DFT results

r2SCAN run on Mg4AgZn in I422, no. 97 finished: V/N = 19.9 A^3/atom